Sc (space group Fm-3m), (100) slab; r2SCAN meta-GGA; surface energy 1.15 J/m²
SrIn2Se2S2 (space group Cccm); r2SCAN+rVV10; volume 27.4 Å³ per atom
Hf2Pd3Cu (space group P4mm), (110) slab; RPBE; adsorption energy of H by RPBE -0.33 eV
BaCu2GeSe4 (space group P3_121); r2SCAN meta-GGA; volume 25.0 Å³ per atom
TaNb4C5 (space group Immm); r2SCAN meta-GGA; adsorption energy of F by r2SCAN -1.616 eV
Ba4Cu (space group Cmce); optB86b-vdW; barrier to sliding 5.46 meV/Å²; barrier to sliding, at the harder gap if there are two 5.46 meV/Å²
La2Cu(SeO3)4 (space group P2_1/c); r2SCAN meta-GGA; formation energy -1.74 eV per atom
In3SbS2 (space group Cc); HSE06 hybrid DFT; theoretical band gap 0.61 eV
In4SnSe8 (space group I-4); r2SCAN+rVV10; shear modulus 15 GPa; Young's modulus 39 GPa
Zr6NiSb2 (space group P-62m), (10-10) slab, NM calculation; r2SCAN meta-GGA; work function 3.90 eV
pseudobrookite-type MgTi2O5, (011) slab; r2SCAN+rVV10; surface energy 1.22 J/m²
SO2F2 (space group P4_12_12); HSE06 hybrid DFT; theoretical least direct gap 8.36 eV
PrYAl6 (space group P-6m2); r2SCAN meta-GGA; volume 20.6 Å³ per atom
Cu24NbP7Se16S16 (space group Cm); r2SCANh; volume 18.9 Å³ per atom
CuMg2GaSe4 (space group I-42m); HSE06+D3; theoretical least direct gap 2.40 eV; theoretical band gap with spin-orbit coupling 2.34 eV; density 4.45 g/cm³; energy above competing phases 68 meV/atom
In2AsP (space group I-42d), (102) surface; r2SCAN+rVV10; surface energy 0.77 J/m²
GaAl2Sb3 (space group Cc), (010) slab; r2SCAN meta-GGA (remark: on (010), next to Al and Sb); barrier to splitting gaseous H2 in r2SCAN 0.939 eV; energy of H2's fragments side by side in r2SCAN 0.31 eV; transition-state energy for splitting H2 in r2SCAN 0.94 eV
Ti4ZnBi2 (space group I4/mcm); r2SCAN+rVV10; elongation of the equilibrium shape 1.21; flatness of the equilibrium shape 1; share of the equilibrium shape on its main form of face 46 %; mean surface energy of the equilibrium shape 1.26 J/m²; formation energy of a 5 nm particle -0.080 eV per atom; sphericity of the equilibrium shape 0.93
Tm2SnTe (space group I4_1/amd); r2SCAN+rVV10; formation energy -1.20 eV per atom
HgGeTe (space group P3m1); r2SCAN+rVV10; density 8.19 g/cm³; energy above competing phases 133 meV/atom; cohesive energy 2.40 eV/atom; states at Fermi level 0.21 per eV per atom
PrRhIn2 (space group Cmcm); r2SCAN meta-GGA; volume 22.9 Å³ per atom
Zn2Mo3O8 (space group P63mc), (0001) surface; r2SCAN+U (remark: may be polar); surface energy 1.05 J/m²
Sr9Ca17BeO27 (space group R3m), (10-14) surface; r2SCAN meta-GGA; surface energy 1.18 J/m²
NbTeSe (space group R3m); r2SCAN+rVV10 (remark: the magnetic order is undecided); magnetic moment 0.28 μB per atom